Simulation summary

According to r2SCAN with HSE06 band edges, a N_O center in tetragonal ZrO2 (at the chemical-potential limit giving the lowest formation energy, Δμ(N) = -1.03 eV, Δμ(O) = -4.07 eV (elemental references)) (remark: an unsure finite-size correction; not checked against measurements) has a charge-state +5 formation energy (E_F at the VB maximum) of -7.55 eV.
At the r2SCAN meta-GGA level, an O vacancy in a stack of monoclinic HfO2(010) between Mo(110) electrodes with 5.6 more O per nm² (4.3 Å from the electrode's outer plane at interface 2, in the monoclinic HfO2, at a site bonded to 4 Hf, 9.4×10¹³ per cm²) (remark: one site in one model; only metastable here; not checked against measurements) shows a defect formation energy at the electrode Fermi level, referenced to O2 molecules of 6.54 eV, an energy to transfer this site's O into an inner interstitial site of the electrode (negative if energetically favourable) of 5.69 eV and an energy cost of taking O from this site to the nearer interface (negative = energy gain) of 2.56 eV.
According to ωB97M-V/SMD//B3LYP-D4, aqueous-phase rupture of the Ga–O linkage in Ga(OH)2(H2O)-OGa(OH)2(H2O), a cluster mimicking Ga2O3, by a pair of HF molecules (1 M pre-complexed etchant, +3 explicit H2O, new metal-ligand bond forms first) (remark: this method missed its lab check; the change with temperature is unreliable; the metal has fewer neighbors than in many solids, so may react far more easily than its film; the metal may hold too few waters; ωB97M-V's barriers on metals are below measured ones; forms with a further bridge, which can be much lower, were left out) has a Δ‡G at 80 °C (greatest increase from the reactants or any preceding local minimum) of 49.9 kJ mol⁻¹ and a log10 of the reaction rate per bond in 1/s from the Eyring equation at 80 °C with the preassociated etchant complex at 1 M of 5.5.
At the r2SCAN with HSE06 band edges level, an Ag_Si center in sinoite (Si2ON2) (at the chemical-potential limit giving the lowest formation energy, Δμ(Ag) = 0 eV, Δμ(Si) = -1.69 eV (elemental references)) (remark: not converged with the cell's size; not checked against measurements) shows a charge-state +1 formation energy (E_F at the VB maximum) of 8.63 eV, a charge-state 0 formation energy (E_F at the VB maximum) of 9.20 eV, a charge-state -1 formation energy (E_F at the VB maximum) of 10.97 eV, a charge-state -2 formation energy (E_F at the VB maximum) of 14.01 eV and a formation energy (E_F = E_g/2) of 7.40 eV.
According to r2SCAN+rVV10//rev-vdW-DF2, CCHCHCHCO on Ni(111) (remark: the same calculation in rev-vdW-DF2 missed its lab check) has an E_form (ref. CH4(g), H2O(g), H2(g)) of 6.42 eV.
At the HSE06 hybrid DFT level, Al_Hf–N_O in monoclinic HfO2 (charge -1, spin 1/2, on the O site with 3 Hf at a mean 2.08 Å, about C1 symmetry, nucleus: O with 4 Hf at 2.12 to 2.27 Å, 3.03 Å from the atom with the most spin) (remark: this charge is never the stable one) shows an oxygen-17 hyperfine interaction tensor eigenvalue closest to zero of -2.92 MHz, an intermediate-magnitude principal value of the ¹⁷O hyperfine tensor of -2.96 MHz, a ¹⁷O A-tensor eigenvalue of largest magnitude of -9.30 MHz and a core contribution to the ¹⁷O Fermi contact term of 1.47 MHz.
According to r2SCAN+rVV10, one Ar atom on free-standing monolayer h-BN with a ten-atom hole (two fused rings) whose 8 rim atoms each carry one H (permeation TS, relaxed defect asymmetric about the sheet plane, one side designated upper) has a maximum atomic displacement Δr_max within the membrane of 1.24 Å, a sheet deformation energy of 0.18 eV and a total magnetization of 0.00 Bohr magnetons.
According to ωB97M-V//ωB97X-D3(BJ), the reaction Co(SiCl3)(CO)3⁺(g) → Co(CO)3(g) + SiCl3⁺(g) (remark: not checked against measurements; the double hybrid and the other functionals disagree) has a 0 K dissociation energy of 2.68 eV.